Simulation summary

## HfSn3Te4S4, sheet
optB88-vdW results
remark: doubtful: it includes the strain energy of another functional's geometry
alloy formation energy referenced to the corresponding HfSn3S8 and HfSn3Te8 sheets: -4.081 meV per atom